Formula  Case  Method  Remark  Core-level Ir 4f7/2 binding energy (from the Fermi level, calibrated to one measured line) [eV]  Core-level Ir 4f7/2 binding-energy shift (relative to the substrate's own line) [eV]
bare (111)-oriented iridium surface  surface Ir atom (bonded to 9 Ir, and to C of the adsorbate; 0.2 Å above the adsorbate-free surface's top heavy atom; one of 2 alike) beside the adsorbed product of the step ZnEt* → Zn* + Et* (earlier: ZnEt2 dissociates at its bond to Et), surface concentration Γ = 0.98 nm⁻²  PBEsol ΔSCF on r2SCAN+rVV10 geometries  its lab check passed, but had no case like this; the product may have lower forms  60.49  -0.32